Calculations on VMo₂Si₂ in P4/mbm with PET-OMAD-S (machine-learned potential) yield a min. optical phonon freq. at Γ (imag. as negative) of -93.85 cm^-1.
Calculations on Cd₂Pd₄Mg₃ in P-3m1 (at the lattice parameters of Mg₃Pd₄In₂) with LAK yield a density of states within about 0.2 eV of the Fermi energy of 0.332 states/eV per atom.
Calculations on Al₃Nb₄ in I4/mmm (biaxial ε_∥ = +3%, (001) plane) with PET-OMat-S (machine-learned potential) yield a strain energy of 22.28 meV per atom and an average in-plane stress (tensile positive) of 6.672 GPa.
Calculations on sulfur in P-1 (pressure: 1 GPa) with r2SCAN+D3(BJ) yield a median photon energy of the optical transitions of 6.067 eV.
With PET-MAD-S 1.6+D3(BJ) (machine-learned potential), we obtain for ZnSnSe₂ in P3m1 a single-crystal elastic constant C44 of 7.28 GPa and a ν_H of 0.284.
Calculations on CrS2 in Fmm2 (on the lattice of VS2) with HSE06+D3(BJ) yield a calculated energy band gap of 0.43 eV.
Calculations on PdVTa in P4mm (pressure: 1.5 GPa) with r²SCAN yield a lattice parameter along the a axis of 3.162 angstrom, a unit-cell parameter c of 9.207 angstrom, a volumetric mass density of 12.21 g/cm3, a nearest-neighbor distance averaged over all atoms of 2.659 angstrom, a minimum distance from Ta to its nearest neighbors of 2.694 angstrom and a maximum first-shell bond length around tantalum of 3.209 angstrom.
Calculations on RuHfGe in Ima2 with PET-OMat-S (machine-learned potential) yield a ΔH_f of -0.75 eV atom⁻¹.
With LDA, we obtain for AgWZr₂ in P4/mmm a density of states within about 0.2 eV of the Fermi energy of 0.859 states/eV per atom and an average electron speed at the Fermi level of 3.820 10⁵ m/s.
With PET-MAD-S 1.6 (machine-learned potential), we obtain for ordered InP₀.₄As₀.₆ in I-4m2 a ΔH_f of -0.37 eV atom⁻¹.
With r²SCAN, we obtain for Cr₄V₃ in R-3 (pressure: 7.5 GPa) an atomic volume of 11.6 Å3/atom.
With PBEsol, we obtain for NiPdPtFe in Pmm2 (biaxial ε_∥ = -2.4%, (100) plane) a lattice parameter along the a axis of 3.872 angstrom, a cell length b of 3.683 angstrom, a unit-cell parameter c of 10.77 angstrom, a volumetric mass density of 13.49 g/cm3, a nearest-neighbor distance averaged over all atoms of 2.539 angstrom and a minimum distance from Ni to its nearest neighbors of 2.485 angstrom.
Calculations on Hf2ZrTiN4 in C2/m (+1.5% biaxial strain in the (100) plane) with PBEsol yield a density of states within about 0.2 eV of the Fermi energy of 0.366 states/eV per atom, a strain energy of 7.119 meV per atom and an average in-plane stress (tensile positive) of 7.035 GPa.
Calculations on Hf₂BiKO₆ in Amm2 with r²SCAN yield a harmonic average of the effective mass of holes over crystal directions of 1.756 m₀.
Calculations on HfSc₂Sr₃O₉ in P-3m1 with rMS-RPBEl yield a density of states within about 0.4 eV of the Fermi energy of 0.708 states/eV per atom.
With GW (G0W0@r2SCAN), we obtain for tin dioxide in I4/m a calculated energy band gap of 3.85 eV. Experimentally, SnO2 (tetragonal) has a band gap of 3.6 eV (bulk value).
With LDA, we obtain for GaIn₅Se₆ in Cm an electron effective mass of 0.07 m₀.
Calculations on COSe in R3m (pressure: 2 GPa) with HSE06+D3 yield a calculated direct gap E_g,dir of 5.076 eV and a harmonic average of the effective mass of holes over crystal directions of 1.850 m₀.
With HSE12s, we obtain for ordered Hf₀.₅Ti₀.₅Te₂ in Imma (remark: doubtful: it includes the strain energy of another functional's geometry) a structural energy difference relative to the P2/c form of 23.22 meV per atom.
With LDA, we obtain for Al₃NiNb₂ in R-3m an atomic volume of 14.3 Å3/atom.
With r²SCAN, we obtain for In₂Au₂Sb in P3m1 (pressure: 3 GPa) a volumetric change of -4.064 %.
Calculations on 1T-NbSe2 in P-3m1 (+2.4% uniaxial strain along [1-100]) with r2SCAN+D3(BJ) yield a density of states within about 0.2 eV of the Fermi energy of 0.624 states/eV per atom, an average electron speed at the Fermi level of 4.394 10⁵ m/s, a strain energy of 4.661 meV per atom and a longitudinal stress in uniaxial tension (+) or compression (−) of 2.823 GPa.
Calculations on HfBaAsPO₈ in Cm with PET-OMat-S (machine-learned potential) yield an atomic volume of 16.0 Å3/atom.
Calculations on Al₃CuCo₄ in R-3m (at the lattice parameters of Rh₄CuAl₃) with TASK yield a density of states within about 0.2 eV of the Fermi energy of 0.654 states/eV per atom.